Simulation summary

According to HSE06-D3(BJ)//r2SCAN+rVV10, the etch step (*Si)SiF3 + HCl(g) → *SiH + SiClF3(g) (HCl breaking the last Si-Si back bond; once the site has reacted with 2 HF) on H-terminated Si(100)-(2×1), one H per dimer atom (1.18 nm² cell) (remark: r2SCAN+rVV10 missed its lab check on barriers; a lower path may exist; other bonds change too) has an activation energy from the adsorbed state of 1.91 eV, a transition-state energy relative to the separated reactants of 1.70 eV and a reverse reaction barrier with the products still adsorbed of 2.00 eV. At the HSE06-D3(BJ)//r2SCAN+rVV10 level, the reaction O-SiH(NMe2)2* + H2O → O-SiH(NMe2)(OH)* + HNMe2 (co-reactant's ligand exchange; following O-H* + SiH(NMe2)3 → O-SiH(NMe2)2* + HNMe2; the grafted Si is bonded to one O of the surface) on amorphous SiO2 with a surface OH concentration of 4.1 per nm² (1.45 nm² cell) (remark: r2SCAN+rVV10 missed its lab check on barriers; a higher saddle may lie on the way; one patch of a glass that a learned potential made) shows an activation energy from the adsorbed state of 0.57 eV, a transition-state energy relative to the separated reactants of 0.06 eV and an overall energy barrier including desorption (largest rise from any state to a later one) of 0.57 eV.